Simulation summary

- Sm2Ni3Si5 (samarium nickel silicide) (space group Ibam): DFT (r2SCAN) unscreened Drude plasma frequency ħω_p 3.33 eV, minimum unscreened plasma energy over polarizations 2.60 eV, position of the lowest plasmon resonance 17.29 eV, solar absorptance α_s (opaque) 45 %, T_vis of a 10 nm film 25 %, spectral width of the hyperbolic regime 0.00 eV
- ScZrIn intermetallic (space group P6_3/mmc): DFT (r2SCAN) unscreened Drude plasma frequency ħω_p 1.54 eV, position of the lowest plasmon resonance 14.02 eV, solar absorptance α_s (opaque) 48 %, T_vis of a 10 nm film 29 %, mean imaginary dielectric constant ε₂ due to interband transitions at wavelengths of 800 to 2500 nm 34
- La3YAl8 intermetallic (space group R3m): DFT (r2SCAN) unscreened Drude plasma frequency ħω_p 3.03 eV, minimum unscreened plasma energy over polarizations 2.93 eV, position of the lowest plasmon resonance 13.32 eV, plasmonic quality factor −ε_1/ε_2 at 633 nm 0.08, solar absorptance α_s (opaque) 37 %, T_vis of a 10 nm film 17 %
- Zr4ZnSn intermetallic (space group P4/mcc): DFT (r2SCAN) unscreened Drude plasma frequency ħω_p 2.87 eV, minimum unscreened plasma energy over polarizations 2.60 eV, position of the lowest plasmon resonance 15.74 eV, solar absorptance α_s (opaque) 43 %, T_vis of a 10 nm film 26 %, spectral width of the hyperbolic regime 0.00 eV
- CaYbNi4Ge2 (calcium ytterbium nickel germanide) (space group P-6m2): DFT (r2SCAN) unscreened Drude plasma frequency ħω_p 4.85 eV, minimum unscreened plasma energy over polarizations 2.64 eV, position of the lowest plasmon resonance 13.95 eV, plasmonic quality factor −ε_1/ε_2 at 633 nm 0.43, solar absorptance α_s (opaque) 39 %, T_vis of a 10 nm film 42 %
- Y2ScRhGa3Ge2 (space group Amm2): DFT (r2SCAN) unscreened Drude plasma frequency ħω_p 2.82 eV, minimum unscreened plasma energy over polarizations 2.64 eV, position of the lowest plasmon resonance 15.28 eV, solar absorptance α_s (opaque) 49 %, T_vis of a 10 nm film 20 %, spectral width of the hyperbolic regime 0.00 eV
- RhPd2Sb6 (rhodium palladium antimonide) (space group P-31m): DFT (r2SCAN) unscreened Drude plasma frequency ħω_p 3.78 eV, minimum unscreened plasma energy over polarizations 3.61 eV, position of the lowest plasmon resonance 16.02 eV, plasmonic quality factor −ε_1/ε_2 at 633 nm 0.03, solar absorptance α_s (opaque) 38 %, T_vis of a 10 nm film 14 %
- Sr2AuGa4Al3 intermetallic (space group P-4m2): DFT (r2SCAN) unscreened Drude plasma frequency ħω_p 4.73 eV, minimum unscreened plasma energy over polarizations 3.25 eV, position of the lowest plasmon resonance 12.97 eV, solar absorptance α_s (opaque) 39 %, T_vis of a 10 nm film 18 %, spectral width of the hyperbolic regime 0.00 eV
- Ba3SnSb2O9 (space group P-3m1): DFT (r2SCAN) unscreened Drude plasma frequency ħω_p 2.53 eV, minimum unscreened plasma energy over polarizations 2.45 eV, position of the lowest plasmon resonance 1.80 eV, interband transition threshold 0.32 eV, energy width of the transparent range above the plasmon 0.00 eV, solar absorptance α_s (opaque) 61 %
- Sc2ZnGa3 intermetallic (space group Fmmm): DFT (r2SCAN) unscreened Drude plasma frequency ħω_p 4.41 eV, minimum unscreened plasma energy over polarizations 4.27 eV, position of the lowest plasmon resonance 14.54 eV, solar absorptance α_s (opaque) 46 %, T_vis of a 10 nm film 23 %, spectral width of the hyperbolic regime 0.00 eV
- Ba3Pd4Zn7 (space group C2/m): DFT (r2SCAN) unscreened Drude plasma frequency ħω_p 3.39 eV, minimum unscreened plasma energy over polarizations 2.42 eV, position of the lowest plasmon resonance 9.73 eV, plasmonic quality factor −ε_1/ε_2 at 633 nm 0.59, solar absorptance α_s (opaque) 37 %, T_vis of a 10 nm film 37 %
- LaRh3P (lanthanum rhodium phosphide) (space group I4mm): DFT (r2SCAN) unscreened Drude plasma frequency ħω_p 3.31 eV, minimum unscreened plasma energy over polarizations 3.09 eV, position of the lowest plasmon resonance 9.19 eV, solar absorptance α_s (opaque) 42 %, T_vis of a 10 nm film 19 %, spectral width of the hyperbolic regime 0.00 eV
- CaYIr4Ge4 (space group P4/mmm): DFT (r2SCAN) unscreened Drude plasma frequency ħω_p 4.27 eV, minimum unscreened plasma energy over polarizations 3.68 eV, position of the lowest plasmon resonance 16.28 eV, solar absorptance α_s (opaque) 49 %, T_vis of a 10 nm film 33 %, spectral width of the hyperbolic regime 0.00 eV
- Mg2Pt2Zn3 intermetallic (space group C2/m): DFT (r2SCAN) unscreened Drude plasma frequency ħω_p 5.76 eV, minimum unscreened plasma energy over polarizations 4.56 eV, position of the lowest plasmon resonance 15.06 eV, plasmonic quality factor −ε_1/ε_2 at 633 nm 0.12, solar absorptance α_s (opaque) 35 %, T_vis of a 10 nm film 25 %
- CaIr2In5 intermetallic (space group Immm): DFT (r2SCAN) unscreened Drude plasma frequency ħω_p 4.19 eV, minimum unscreened plasma energy over polarizations 3.76 eV, position of the lowest plasmon resonance 12.64 eV, plasmonic quality factor −ε_1/ε_2 at 633 nm 0.09, solar absorptance α_s (opaque) 41 %, T_vis of a 10 nm film 27 %
- HfRh2Al5 intermetallic (space group I4/mmm): DFT (r2SCAN) unscreened Drude plasma frequency ħω_p 3.68 eV, minimum unscreened plasma energy over polarizations 2.72 eV, position of the lowest plasmon resonance 17.92 eV, solar absorptance α_s (opaque) 46 %, T_vis of a 10 nm film 22 %, spectral width of the hyperbolic regime 0.00 eV
- Ca3GaAlGe2 (calcium gallium aluminum germanide) (space group Imm2): DFT (r2SCAN) unscreened Drude plasma frequency ħω_p 2.66 eV, minimum unscreened plasma energy over polarizations 1.07 eV, position of the lowest plasmon resonance 0.73 eV, interband transition threshold 0.75 eV, energy width of the transparent range above the plasmon 0.01 eV, solar absorptance α_s (opaque) 58 %
- ScAl2Ge2 (scandium aluminum germanide) (space group P-3m1): DFT (r2SCAN) unscreened Drude plasma frequency ħω_p 4.46 eV, minimum unscreened plasma energy over polarizations 1.50 eV, position of the lowest plasmon resonance 15.84 eV, solar absorptance α_s (opaque) 47 %, T_vis of a 10 nm film 24 %, spectral width of the hyperbolic regime 0.42 eV
- Sr2ZnBiN (strontium zinc bismuth nitride) (space group P4/mmm): DFT (r2SCAN) unscreened Drude plasma frequency ħω_p 2.36 eV, minimum unscreened plasma energy over polarizations 1.53 eV, position of the lowest plasmon resonance 10.08 eV, solar absorptance α_s (opaque) 58 %, T_vis of a 10 nm film 41 %, spectral width of the hyperbolic regime 1.03 eV
- Ti5VC6 (titanium vanadium carbide) (space group C2/m): DFT (r2SCAN) unscreened Drude plasma frequency ħω_p 4.27 eV, minimum unscreened plasma energy over polarizations 4.13 eV, position of the lowest plasmon resonance 12.15 eV, solar absorptance α_s (opaque) 50 %, T_vis of a 10 nm film 22 %, spectral width of the hyperbolic regime 0.00 eV
- Ni4InSn6 (space group I-42m): DFT (r2SCAN) unscreened Drude plasma frequency ħω_p 4.47 eV, minimum unscreened plasma energy over polarizations 4.40 eV, position of the lowest plasmon resonance 13.83 eV, plasmonic quality factor −ε_1/ε_2 at 633 nm 0.17, solar absorptance α_s (opaque) 34 %, T_vis of a 10 nm film 23 %
- Hf5P2Te4 (space group R-3m): r2SCAN+rVV10 unscreened Drude plasma frequency ħω_p 2.13 eV, minimum unscreened plasma energy over polarizations 0.90 eV, position of the lowest plasmon resonance 18.85 eV, solar absorptance α_s (opaque) 49 %, T_vis of a 10 nm film 30 %, spectral width of the hyperbolic regime 0.00 eV
- Zr4IrAg (space group P4/mmm): DFT (r2SCAN) unscreened Drude plasma frequency ħω_p 3.51 eV, minimum unscreened plasma energy over polarizations 2.30 eV, position of the lowest plasmon resonance 12.75 eV, plasmonic quality factor −ε_1/ε_2 at 633 nm 0.02, solar absorptance α_s (opaque) 39 %, T_vis of a 10 nm film 18 %
- MoNiAu2 intermetallic (space group P4mm): DFT (r2SCAN) unscreened Drude plasma frequency ħω_p 5.13 eV, minimum unscreened plasma energy over polarizations 4.29 eV, position of the lowest plasmon resonance 23.74 eV, plasmonic quality factor −ε_1/ε_2 at 633 nm 0.40, solar absorptance α_s (opaque) 33 %, T_vis of a 10 nm film 20 %